| compound | space group | theory | bulk elastic modulus [GPa] | observed |
|---|---|---|---|---|
| Mg2Y3Li | P4/mmm | MACE-MPA-0 (machine-learned potential) | 37 | - |
| SiO2 (silicon(IV) oxide) | No. 33 | PET-OMAD-S (machine-learned potential) | 16 | SiO2 (amorphous, fused silica): bulk modulus = 36.6 GPa |
| ordered Ba0.75Ca0.25Se | No. 221 | PET-OMAD-S (machine-learned potential) | 40 | - |
| Zr2MgIn | I4/mmm | MACE-MPA-0 (machine-learned potential) | 85 | - |
| zinc niobium boride ZnNb2B6 | No. 191 | PBEsol | 262 | - |
| rubidium lithium bismuth antimonide Rb4Li2BiSb | No. 38 | PBEsol | 13 | - |
| YCuInAl4 | P4/mmm | PBEsol | 81 | - |
| Ti3C2P | P63/mmc | PBEsol | 219 | - |
| titanium telluride Ti5Te | No. 65 | HSE06 | 122 | - |
| scandium tin nitride Sc6Sn2N | No. 164 | PBEsol | 85 | - |
| Ba4N2FCl | R-3m | PET-MAD-S 1.6 (machine-learned potential) | 45 | - |
| HgSnSrO2Br2 | No. 8 | MACE-MPA-0 (machine-learned potential) | 31 | - |
| Al3PAsSb | Cm | r2SCAN | 72 | - |
| titanium tin indium oxide Ti5SnIn2O2 | No. 139 | MACE-MPA-0 (machine-learned potential) | 124 | - |
| ordered Sr0.5Ca1.5SnO4 | No. 6 | PBEsol | 123 | - |
| potassium gallium cobalt oxide K2GaCoO4 | No. 6 | PBEsol | 39 | - |
| NaZnAsO4 (sodium zinc arsenate) | No. 82 | PBEsol | 35 | - |
| ZrCoZn | Imma | PBEsol | 157 | - |
| Cd3Al3Sb2AsSe3 | Cm | PBEsol | 55 | - |
| Al3AsSb2 | P3m1 | PBEsol | 58 | - |
| zinc bromide ZnBr3 | No. 5 | GAM | 8 | - |
| tantalum vanadium boride TaVB4 | No. 191 | PET-OMAD-S (machine-learned potential) | 254 | - |
| Rb2Ag2HfS4 | C222 | PBEsol | 27 | - |
| ordered In0.75Al0.25As0.5Sb0.25P0.25 | No. 8 | PET-OMAD-S (machine-learned potential) | 56 | - |